crystal, space group, case, method, remark, result, measured
Co3NiSi8, "Cmmm, no. 65", -, PBE, -, density of states within about 0.4 eV of the Fermi level 0.282 states/eV per atom, -
NiSi, -, "slab model of the (001) surface, ~8 Å thick, outermost Si replaced by Al", PBE, -, work function 3.99 eV, -
Na2PdF4, "P2_1/c, no. 14", -, r2SCAN, -, highest zone-centre vibration of the computed cell 520.2 cm⁻¹, -
BiSbSTe2, "R3m, no. 160", "two-dimensional (2D) nanosheet, 1-layer-thick film", PBE+D3(BJ), -, mean distance to the nearest neighbour 2.921 Å; height between the outermost atoms 7.228 Å; lattice constant a 4.176 Å, -
MnS2, "Pa-3, no. 205", "(001) surface plane, 5.5 Å thick", LDA, -, net moment 1.00 μB/atom, -
bcc K, -, -, PBE, doubtful, lattice constant a 5.281 Å; mean distance to the nearest neighbour 4.573 Å; mean distance from K to its 8 nearest neighbours 4.573 Å, "a = 5.225 Å (bcc, low temperature, samples possibly strained)"
CSi2, "Imm2, no. 44", -, Tersoff (force field), -, volume 12.6 Å³/atom, -
pyrargyrite Ag3SbS3, -, "point defect Ti(Sb), substitution level 1/4", LDA, -, mean distance from the doped site to its 3 nearest neighbours 2.284 Å; change in volume per atom -2.859 %, -